Computed values

compound & functional & remark & result \\
\hline
tetragonal CoPt(100)/rhombohedral Bi$_2$Se$_3$(0001) & r2SCAN+rVV10 with HSE06 band edges & this method failed a lab check: a barrier's change between two metals on one substrate & hole injection barrier 0.09 eV \\
tetragonal TiAl(101)/rhombohedral BiAlO$_3$(11-20) & r2SCAN+rVV10 with HSE06 band edges & this method failed a lab check: a barrier's change between two metals on one substrate & hole injection barrier 2.86 eV \\
a-Sr$_{0.6}$Mg$_{0.4}$O–4H-SiC interface & r2SCAN with hybrid band edges & a learned potential made the glass & valence band discontinuity ΔE$_v$ (positive if higher in 4H-SiC) 2.302 eV \\
crystalline Ir3Al on amorphous ZrO2 with 4.5 O/nm² between them & r2SCAN with HSE06 band edges & a learned potential made the glass; doubtful & hole injection barrier 2.997 eV \\
a-SrO–GaN interface & r2SCAN with hybrid band edges & a learned potential made the glass & valence band discontinuity ΔE$_v$ (positive if higher in GaN) 0.114 eV \\
crystalline AuTa on amorphous HfO2 with 2 O/nm² between them & r2SCAN with HSE06 band edges & a learned potential made the glass; doubtful & hole injection barrier 3.712 eV \\
crystalline MoTa gate on a-HfSiO$_4$, with 7 interfacial O atoms per nm² & r2SCAN with HSE06 band edges & a learned potential made the glass; doubtful & hole injection barrier 4.211 eV \\
crystalline Nb$_3$W gate on a-HfO$_2$, with 2 interfacial O atoms per nm² & r2SCAN with HSE06 band edges & a learned potential made the glass; doubtful & hole injection barrier 4.10 eV \\
largely disordered NbNi gate on a-ZrO$_2$, with 2 interfacial O atoms per nm² & r2SCAN with HSE06 band edges & a learned potential made the glass; doubtful & hole injection barrier 3.976 eV \\
Ru(10-10)–1L-BiOI interface & r2SCAN+rVV10 with HSE06 band edges & this method failed a lab check: a barrier's change between two contacts, against spectra & hole injection barrier 2.483 eV \\
crystalline Ta$_3$Mo gate on a-Al$_2$O$_3$ & r2SCAN with HSE06 band edges & a learned potential made the glass; doubtful & hole injection barrier 4.297 eV \\
Ba3Co on amorphous HfO2 & r2SCAN with HSE06 band edges & a learned potential made the glass; doubtful & hole injection barrier 4.585 eV \\
crystalline Nb3TaC4 on amorphous Al2O3 with 2 O/nm² between them & r2SCAN with HSE06 band edges & a learned potential made the glass; doubtful & hole injection barrier 3.25 eV \\
a-Y$_{0.8}$Hf$_{0.2}$O$_{0.97}$N$_{0.42}$–GaN interface & r2SCAN with hybrid band edges & a learned potential made the glass & valence band discontinuity ΔE$_v$ (positive if higher in GaN) -0.298 eV \\
largely disordered Tc$_3$Pb gate on a-Al$_2$O$_3$, with 4.5 interfacial O atoms per nm² & r2SCAN with HSE06 band edges & a learned potential made the glass; doubtful & hole injection barrier 3.444 eV \\
crystalline Ni$_3$W gate on a-ZrO$_2$, with 2 interfacial O atoms per nm² & r2SCAN with HSE06 band edges & a learned potential made the glass; doubtful & hole injection barrier 3.573 eV \\
crystalline Ti$_3$WC$_4$ gate on a-Al$_2$O$_3$ & r2SCAN with HSE06 band edges & a learned potential made the glass; doubtful & hole injection barrier 4.149 eV \\
a-Hf$_{0.7}$La$_{0.3}$O$_{1.59}$N$_{0.18}$–GaN interface & r2SCAN with hybrid band edges & a learned potential made the glass & valence band discontinuity ΔE$_v$ (positive if higher in GaN) 0.204 eV \\
crystalline ZrAlN$_2$ gate on a-HfO$_2$, with 2 interfacial O atoms per nm² & r2SCAN with HSE06 band edges & a learned potential made the glass; doubtful & hole injection barrier 4.506 eV \\
a-Sr$_{0.6}$Si$_{0.4}$O$_{1.4}$–4H-SiC interface & r2SCAN with hybrid band edges & a learned potential made the glass & valence band discontinuity ΔE$_v$ (positive if higher in 4H-SiC) 1.759 eV \\
amorphous Lu0.8Si0.2O0.97N0.42 on GaN & r2SCAN with hybrid band edges & a learned potential made the glass & valence band discontinuity ΔE$_v$ (positive if higher in GaN) -0.315 eV \\
a-Nb$_{0.9}$La$_{0.1}$O$_{2.4}$–GaN interface & r2SCAN with hybrid band edges & a learned potential made the glass & valence band discontinuity ΔE$_v$ (positive if higher in GaN) 1.206 eV \\
crystalline NbAlN$_2$ gate on a-ZrO$_2$, with 7 interfacial O atoms per nm² & r2SCAN with HSE06 band edges & a learned potential made the glass; doubtful & hole injection barrier 3.252 eV \\
crystalline NbZr gate on a-ZrO$_2$, with 7 interfacial O atoms per nm² & r2SCAN with HSE06 band edges & a learned potential made the glass; doubtful & hole injection barrier 4.131 eV \\
cubic RhSi(100)/cubic Bi$_{12}$SiO$_{20}$(100) & r2SCAN+rVV10 with HSE06 band edges & this method failed a lab check: a barrier's change between two metals on one substrate & hole injection barrier 2.42 eV \\
a-Al$_{0.5}$Sn$_{0.5}$O$_{1.5}$N$_{0.17}$–4H-SiC interface & r2SCAN with hybrid band edges & a learned potential made the glass & valence band discontinuity ΔE$_v$ (positive if higher in 4H-SiC) 1.726 eV \\
largely disordered NbPt gate on a-ZrO$_2$, with 4.5 interfacial O atoms per nm² & r2SCAN with HSE06 band edges & a learned potential made the glass; doubtful & hole injection barrier 3.589 eV \\
crystalline Pt$_3$Mg gate on a-Al$_2$O$_3$ & r2SCAN with HSE06 band edges & a learned potential made the glass; doubtful & hole injection barrier 3.237 eV \\
a-La$_{0.6}$Si$_{0.4}$O$_{1.7}$–4H-SiC interface & r2SCAN with hybrid band edges & a learned potential made the glass & valence band discontinuity ΔE$_v$ (positive if higher in 4H-SiC) 1.732 eV \\
Ta$_3$Sr gate on a-ZrO$_2$ & r2SCAN with HSE06 band edges & a learned potential made the glass; doubtful & hole injection barrier 4.342 eV \\
a-Ge$_{0.6}$B$_{0.4}$O$_{1.8}$–GaN interface & r2SCAN with hybrid band edges & a learned potential made the glass & valence band discontinuity ΔE$_v$ (positive if higher in GaN) 2.983 eV \\
LaTi on amorphous HfSiO4 & r2SCAN with HSE06 band edges & a learned potential made the glass; doubtful & hole injection barrier 5.125 eV \\